[DFT (r2SCAN)] antiperovskite InNSc3, Zn_{In}, sublattice concentration 1/7: energy of substitution = 0.68 eV
[SevenNet-l3i5 (machine-learned potential)] IrTi (010) surface (space group Cmcm), slab thickness = 4.1 Å (remark: doubtful: the cells may differ in a second way, such as a distortion that only some of them made, so their differences needn't come from the stated change): specific surface energy = 1.69 J m⁻²
[r2SCAN+rVV10] CoNiSnZr (space group F-43m), Pd_{Co}, sublattice concentration 1/8: spin polarisation in the vicinity of the Fermi level = -50.04 %, total spin magnetic moment of the cell = 12.27 Bohr magnetons, largest on-site spin moment = 1.556 Bohr magnetons
[DFT (PBEsol)] F8MgY2 (001) surface (space group C2/m), slab thickness = 4.3 Å: specific surface energy = 0.34 J m⁻²
[rev-vdW-DF2] AgAsAuO4P (space group Pm) (remark: doubtful: the cell and its end members may not have kept one structure): alloy formation enthalpy from the Pm parent compounds AgAuP2O4 and AgAuAs2O4 = 15.81 meV per atom
[HISS] Zr6AlAs2, (10-10) film, about 13 Å thick (on the ordered crystal's own axes): density of electronic states g(E) within roughly 0.2 eV on either side of the Fermi level = 0.533 states/eV per atom
[DFT (PBEsol)] GaYZn2 (10-10) surface (space group P6_3/mmc), slab thickness = 3.7 Å: specific surface energy = 1.53 J m⁻²
[DFT (PBEsol)] RhScSi3 (space group Cmmm): E_f = -0.72 eV atom⁻¹